Crystal & System & Functional & Result \\
\hline
reactant complex of the gas-phase protolysis TaH(NH2)2Cp2 + NH3 → Ta(NH2)3Cp2 + H2 & multiplicity = 1 & ωB97X-D3(BJ) & S$_{rel}$ (298 K, 1 bar, separated reactants as zero) -140.1 J/(mol K); Σq_Hirshfeld (atoms of reactant 1) -0.20 e \\
reactant complex of the gas-phase abstraction Al(CH3CH(CH3)O)(CH3)2 + NH2 → Al(CH3C(CH3)O)(CH3)2 + NH3 & doublet state & ωB97X-D3(BJ) & S$_{rel}$ (298 K, 1 bar, separated reactants as zero) -143.7 J/(mol K); internuclear distance R(Al–N) of the additional bond between the two reactant fragments 1.79 Å; Mayer bond order of the additional Al–N bond between the two reactants 1.16; Σq_Hirshfeld (atoms of reactant 1) 0.21 e; integrated spin density on the atoms of reactant 1 0.95 \\
reactant adduct in the vapor-phase ligand-exchange step TiH$_{2}$F$_{2}$ + AlH$_{3}$ → TiH$_{3}$F + AlH$_{2}$F & multiplicity = 1 & ωB97X-D3(BJ) & S$_{rel}$ (298 K, 1 bar, separated reactants as zero) -141.5 J/(mol K); internuclear distance R(Ti–Al) of the additional bond between the two reactant fragments 2.74 Å; Mayer bond order of the additional Ti–Al bond between the two reactants 0.45; internuclear distance R(H–Al) of the additional bond between the two reactant fragments 1.72 Å; Mayer bond order of the additional H–Al bond between the two reactants 0.47; Σq_Hirshfeld (atoms of reactant 1) -0.04 e \\
initial complex formed between Mo(CO)₅ and H₂S in the gas phase before the oxidative-addition step that yields MoH(SH)(CO)₅ & singlet & ωB97X-D3(BJ) & S$_{rel}$ (298 K, 1 bar, separated reactants as zero) -137.8 J/(mol K); Σq_Hirshfeld (atoms of reactant 1) -0.20 e \\
product complex of the gas-phase protolysis NbCp(CO)4 + HCl → NbCl(CO)4 + CpH & multiplicity = 1 & ωB97X-D3(BJ) & S$_{rel}$ (298 K, 1 bar, separated reactants as zero) -145.9 J/(mol K); Σq_Hirshfeld (atoms of reactant 1) 0.32 e \\
entrance-channel complex of the gas-phase MoBr$_{4}$ + N$_{2}$H$_{4}$ → Mo(NH$_{2}$NH)Br$_{3}$ + HBr protolysis & total spin 1 & ωB97X-D3(BJ) & S$_{rel}$ (298 K, 1 bar, separated reactants as zero) -156.6 J/(mol K); Σq_Hirshfeld (atoms of reactant 1) -0.19 e; integrated spin density on the atoms of reactant 1 1.97 \\
an intermediate of the gas-phase silylation Ir(cod)Cp + SiH4 → Ir(SiH3)(cod) + CpH & singlet, whose only reacting bonds are the old Ir-C and the new Ir-Si; cod: 1,5-cyclooctadiene & ωB97X-D3(BJ) & S$_{rel}$ (298 K, 1 bar, separated reactants as zero) -144.4 J/(mol K); internuclear distance R(Ir–H) of the additional bond between the two reactant fragments 1.59 Å; Mayer bond order of the additional Ir–H bond between the two reactants 0.82; Σq_Hirshfeld (atoms of reactant 1) 0.13 e \\
reactant adduct in the vapor-phase ligand-exchange step CoCl$_{2}$ + Si$_{2}$H$_{6}$ → CoHCl + SiH$_{3}$SiH$_{2}$Cl & S = 3/2 & ωB97X-D3(BJ) & S$_{rel}$ (298 K, 1 bar, separated reactants as zero) -139.0 J/(mol K); internuclear distance R(Co–Si) of the additional bond between the two reactant fragments 2.75 Å; Mayer bond order of the additional Co–Si bond between the two reactants 0.23; internuclear distance R(Co–H) of the additional bond between the two reactant fragments 1.93 Å; Mayer bond order of the additional Co–H bond between the two reactants 0.21; Σq_Hirshfeld (atoms of reactant 1) -0.25 e \\